Simulation summary

Q: What does HSE06 on r2SCAN geometries give for an O atom (bonded to 2 In and 1 Ga; 2.75 Å from the defect) at an O vacancy (charge 0; the missing O was bonded to 1 In and 2 Ga; nearest metals Ga at 1.8 Å, In at 1.8 Å, Ga at 2.8 Å, Ga at 3.3 Å and Zn at 3.3 Å) in a-InGaZnO (In:Ga:Zn = 1:3:2) (remark: such values missed their lab check; a learned potential made the glass)?
A: The nuclear quadrupole coupling constant C_Q of ¹⁷O is 5.96 MHz.

Task: estimate the RPBE//r2SCAN+rVV10 result for the reaction O-SiH2(NHtBu)* + iPrOH → O-SiH2(OiPr)* + tBuNH2 (co-reactant's ligand exchange; following O-H* + SiH2(NHtBu)2 → O-SiH2(NHtBu)* + tBuNH2; the grafted Si is bonded to one O of the surface) on α-cristobalite SiO2(101) with 4.9 single silanols per nm² (1.63 nm² cell) (remark: r2SCAN+rVV10 missed its lab check on barriers; a higher saddle may lie on the way; the by-product is still bonded).
Answer: reverse energy barrier from the product state before desorption 0.24 eV

Q: What does rev-vdW-DF2 give for Mo(CO)5 adsorbed on Si-terminated Mo5Si3(110) (remark: a ligand is bound by another atom than usual)?
A: The Bader charge on the adsorbate (net) is -0.60 e, the adsorption-induced work function shift Δφ for a surface area of 1.68 nm² per adsorbate is 0.10 eV and the top harmonic vibrational frequency of the adsorbed species is 2026 1/cm.

Task: estimate the r2SCAN with semicore states result for a Zn atom (bonded to 4 O at 1.90 to 2.03 Å) (the higher in coupling of 2 such) in amorphous Ga-Zn oxide (Ga:Zn = 1:5) (defect-free, quenched sample 4) (remark: such values missed their lab check; a learned potential made the glass).
Answer: ⁶⁷Zn quadrupolar coupling constant C_Q 17.9 MHz

Task: estimate the harmonic transition-state theory on RPBE//rev-vdW-DF2 result for the reaction Rh(hfac)(CO)2* → Rh(hfac)(CO)* + CO* on Rh(211) precovered with 10.1 H per nm² (1.78 nm² cell, hfac: hexafluoroacetylacetonate) (remark: may be too fast, as any rise to the separated fragments isn't counted).
Answer: log₁₀ of the reaction probability per gas-surface collision at 300 °C, without blocking by the layer -8.3

Q: What does r2SCAN+rVV10 give for initially bare a-InGaZnO4 with 6.0 HBr adsorbed per nm² (A = 1.16 nm² per surface cell) (remark: a rebuilt layer, which a real surface needn't reach; one patch of a glass that a learned potential made)?
A: The mean q_Bader(O) before modification, lifted surface O bonded to 2 added H atoms is -1.22 e and the mean Bader charge on the modified surface, lifted O bonded to 2 added H is -1.19 e.

Task: estimate the harmonic transition-state theory on rev-vdW-DF2 result for the conversion of adsorbed CH3OH to adsorbed CH3O plus adsorbed hydrogen on Ir(211) covered beforehand by 1.6 hfac per nm² (1.82 nm² cell, hfac: hexafluoroacetylacetonate) (remark: this method missed its lab check on clean surfaces' barriers).
Answer: log10(k1/s⁻¹), forward step, T = 200 °C 5.8, log10(k1/s⁻¹), forward step, T = 300 °C 7.1, log10(k1/s⁻¹), forward step, T = 400 °C 8.0 and log10 of the reverse reaction rate per site in s⁻¹ at unit coverages and 300 °C 3.1

Q: What does DD-PBE0 on HSE06 geometries give for Pd at the Ga position in gallium nitride (charge 0, spin 3/2, about C3v symmetry, nucleus: N with 4 Ga at 1.94 to 1.95 Å, 4.92 Å from the atom with the most spin, mean of 6 alike)?
A: The isotropic part of the nitrogen-14 hyperfine tensor is 1.08 MHz, the nitrogen-14 anisotropic hyperfine parameter (A∥ − a)/2 is 0.33 MHz, the e²Qq/h (¹⁴N) is -0.10 MHz and the atomic spin population (Voronoi partitioning) is 0.017 electrons.

Task: estimate the r2SCAN-D4//ωB97X-D3(BJ) result for the reactant complex of the gas-phase abstraction Hf(N(CH3)2)3Cp + OH → Hf(CH3NCH2)(N(CH3)2)2Cp + H2O (multiplicity = 2) (remark: not checked against measurements).
Answer: relative enthalpy at 298 K (vs. separated reactants) -238.4 kJ/mol

Q: What does ωB97M-V/SMD//B3LYP-D4 give for the aqueous reaction Zr(OH)3-OSi(OH)3 + F⁻ (Zr–O cleavage, Zr silicate cluster model) (3 added explicit waters, c(etchant) = 1 mol/L, via initial addition of the new group to the metal) (remark: this method missed its lab check; includes the metal's uptake of water; the metal may hold too few waters; forms with a further bridge, which can be much lower, were left out)?
A: The Gibbs free energy change from the separated reactants to the product complex at 25 °C is -40.3 kJ/mol.

Q: What does rev-vdW-DF2 give for the CH3CHOH adsorbate on molybdenum (110) with ethylbenzene preadsorbed at an areal density of 1.7 nm⁻² (1.75 nm² cell, PhEt: ethylbenzene) (remark: the search may have missed a lower arrangement of the layer)?
A: The shortest C–Mo bond length between adsorbate and surface is 2.29 angstrom, the shortest H–Mo bond length between adsorbate and surface is 2.02 angstrom, the shortest O–Mo bond length between adsorbate and surface is 2.25 angstrom, the longest intra-adsorbate C-H bond length is 1.16 angstrom, the carbon–carbon bond length in the adsorbate is 1.52 angstrom and the d_C–O of the adsorbed species is 1.52 angstrom.

Task: estimate the r2SCAN+rVV10 result for Ta(NtBu)(NEt2)3 adsorbed on Si(100)-(2×1), with one F on each dimer atom (non-dissociative adsorption, θ = 0.42 nm⁻²) (remark: at best metastable, as a reacted form is lower in r2SCAN+rVV10).
Answer: E_def,surf 2.63 eV, E_def(adsorbate) 1.68 eV, adsorbate-surface interaction energy relative to the deformed fragments -5.32 eV and nonlocal vdW term of the adsorption energy -1.02 eV

Q: What does HSE06 hybrid DFT give for a Si–H defect pair (Si(B)–H(i)) in h-boron nitride (at the measured lattice, charge +1, spin 1/2, about Cs symmetry, nucleus: B with 3 N at 1.44 to 1.45 Å, 3.19 Å from the atom with the most spin, mean of 2 alike) (remark: this charge is never the stable one; in a test radical the isotropic part was over 25% off the all-electron value)?
A: The principal ¹¹B hyperfine coupling constant of smallest magnitude is 0.16 MHz, the boron-11 HFC principal value (second largest in magnitude) is -2.39 MHz, the largest-magnitude principal value of the ¹¹B hyperfine tensor is -3.51 MHz and the core spin-polarisation contribution to the ¹¹B Fermi contact term is -0.23 MHz.

Task: estimate the r2SCAN+rVV10 result for a shorted capacitor of wurtzite Al0.67Sc0.33N (0001) between Pt(111) electrodes (8 cation planes thick, ordered alloy with zigzag chains of the rarer cation, fcc Pt strained to fit the film, abrupt single-domain model, polarized from bottom to top, with one added N atom in the bottom electrode, one per 55 Å², neutral cell, planes counted from the interface that the polarization points away from) (remark: not checked against measurements).
Answer: band shift due to the defect at cation plane 7, relative to EF 0.01 eV and band shift due to the defect at cation plane 8, relative to EF 0.01 eV

Q: What does r2SCAN+rVV10 give for the diamond(100)-(2×1) surface with H on both atoms of every dimer, one each, following adsorption of 3.0 HCl per nm² (A = 1.01 nm² per surface cell) (remark: a rebuilt layer, which a real surface needn't reach)?
A: The mean net atomic charge (Bader) before modification, surface C that gains 1 added Cl neighbours is 0.01 e, the Q_Bader (mean, after modification) of surface C bonded to 1 added Cl is 0.08 e, the mean d(C–C) of intact back bonds, pre-modification, surface C receiving 1 added Cl is 1.566 angstrom and the average backbond length to C after the modification for surface C bound to 1 of the added Cl (intact backbonds only) is 1.572 angstrom.

Task: estimate the rev-vdW-DF2 with HSE06 band edges result for Ag in an interstitial position in rutile germanium dioxide (each chemical potential set to the energy per atom of the pure element) (remark: a lower state may be missing; not checked against measurements).
Answer: formation energy with the Fermi level at midgap 6.46 eV and lowest-formation-energy charge state at midgap 1 e

Task: estimate the PBEsol ΔSCF on r2SCAN geometries result for a C–S defect pair (C(As)–S(As)) in gallium arsenide (charge 0, atom: S with 4 Ga at 2.45 to 2.69 Å, part of the defect) (remark: such values missed their lab check, which had only other elements; one k-point can split like atoms by about 0.3 eV).
Answer: S 2p BE shift referenced to the sulfur-on-arsenic defect with charge +1 -0.35 eV

Q: What does LDA + Kubo-Greenwood on PBEsol geometries give for amorphous-phase Mo36Si54O10 (melt-quench model, fixed atomic positions) (remark: the same calculation in r2SCAN missed its lab check on glasses; the true value may be far higher, owing to localization; glasses richer in Si come out far too low; its elements have begun to separate, so it may depend on the cell's size; a learned potential made the glass)?
A: The zero-temperature resistivity is 315 micro-ohm cm.

Task: estimate the HSE06 + one-dimensional multiphonon theory result for Ti on Hf's site next to interstitial H in monoclinic HfO2 (P21/c) (net spin 0 μB at charge -1 and 1 μB at charge -2, in a metastable form at charge -1) (remark: one charge is never the lowest (negative U); the pair isn't bound at some charges; depends on where the coupling is taken; such values missed their lab check badly, and real capture can be far faster).
Answer: direct nonradiative multiphonon electron capture cross section at room temperature, initial charge state -1 1.9e-18 cm², direct nonradiative multiphonon electron capture cross section at T = 150 K, initial charge state -1 3.2e-19 cm², direct nonradiative multiphonon electron capture cross section at T = 450 K, initial charge state -1 5.5e-18 cm², Cn (300 K, direct multiphonon capture, defect charge q = -1 before capture) 1.8e-11 cm³/s and Eσ for electron capture near 300 K, initial charge state q = -1 0.07 eV

Task: estimate the optB88-vdW//rev-vdW-DF2 result for the reaction cyclo[C(CH3)N(CH3)SiHN(CH3)]* → SiHN(C(CH3)(NCH3))(CH3)* on Ni/Si-terminated NiSi(010) (axes b < a < c) (remark: not checked against measurements).
Answer: reaction energy with each species adsorbed separately -0.12 eV

Task: estimate the PBEsol ΔSCF on r2SCAN+rVV10 geometries result for an O atom (in MoO2; bonded to Mo, and to Ge of the surface) of the adsorbed product of the step MoO2Cl* → MoO2* + Cl* (earlier: MoO2Cl2 dissociates at its bond to Cl) on bare (100)-oriented germanium surface with asymmetric dimers in a primitive (2×2) pattern (areal coverage of 0.78 per square nanometer) (remark: not checked against measurements; the product may have lower forms).
Answer: chemical shift ΔEb of the oxygen 1s binding energy relative to oxygen bonded to molybdenum in MoO2Cl2 vapour -3.58 eV

Q: What does r2SCAN meta-GGA give for Cl_Ni at the Si-terminated NiSi2(111)/Si-terminated 3C-SiC(111) coincidence interface (minimum-energy site, areal solute density 1/1.13 nm⁻², commensurate 9:13 surface cells, θ = 13.9°, ε(SiC) = 2.9%, 2.9%) (remark: an idealized interface, with no sites tried inside the SiC)?
A: The d_min(Cl-Si) at the Cl solute is 2.10 angstrom, the d_min(Cl-C) at the Cl solute is 2.88 angstrom, the Bader charge of solute Cl is -0.93 e, the local magnetic moment of the Cl solute from Hirshfeld analysis is 0.00 μB and the atomic volume of the Cl solute (Voronoi) is 17.2 Å^3.

Task: estimate the PBEsol on HSE06 geometries result for a F–Mg defect pair (F(O)–Mg(Zr)) in monoclinic zirconia (charge 0, spin 1/2, on the O site with 3 Zr at a mean 2.09 Å, about C1 symmetry, nucleus: O with 3 Zr at 2.03 to 2.18 Å, 2.91 Å from the atom with the most spin) (remark: this charge is never the stable one).
Answer: isotropic part of the ¹⁷O hyperfine tensor -2.71 MHz, anisotropic part b of the ¹⁷O hyperfine interaction (A∥ = a_iso + 2b) -7.59 MHz, e²qQ/h for ¹⁷O -1.03 MHz and atomic spin population (Voronoi partitioning) 0.048 electrons

Task: estimate the PBEsol ΔSCF on r2SCAN geometries result for N on P's site next to O on P's site in zinc-blende GaP (F-43m) (charge -1, atom: O with 3 Ga at 1.93 to 2.02 Å, part of the defect) (remark: such values missed their lab check; one k-point can split like atoms by about 0.3 eV).
Answer: O 1s BE shift referenced to the oxygen-on-phosphorus defect with charge +1 -0.99 eV